Calculated properties

r2SCAN molecular dynamics run on bare Ge(100), with buckled dimers (p(2×2)), one impact of a neutral 15 eV Ar atom, incident along the normal, aimed at a point 0.1 Å from the middle of the widest gap between the top atoms, on a line that passes 1.88 Å from Ge 1.6 Å below the top and 0.26 Å from Ge 3.0 Å below the top, slab at 0 K (remark: not checked against measurements; one trajectory, not a mean) finished: number of target bonds broken and not re-formed = 0.00
r2SCAN molecular dynamics run on amorphous SiO2 with 4.1 Si-CH3 per nm², one impact of a neutral 25 eV Kr atom, normal incidence, aimed 0.1 Å from the highest Si atom, on a line passing 1.28 Å from H 1.7 Å above the top and 1.40 Å from C 0.8 Å above the top, slab at 0 K (remark: not checked against measurements; one trajectory, not a mean; a learned potential made the glass) finished: post-relaxation number of broken bonds between the remaining slab atoms = 0.00, number of bonds created between the surviving slab atoms after relaxation = 0.00